DFT results

With GGA-PBEsol, we obtain for cubic OsCaBa2O6 (Fm-3m) ((111) plane strained biaxially by +2.25%, remaining dimensions unchanged) (remark: doubtful) a shortest Os–X distance (X in the first shell) of 1.939 angstrom and a maximum first-shell Os–neighbour separation r_max of 1.939 angstrom.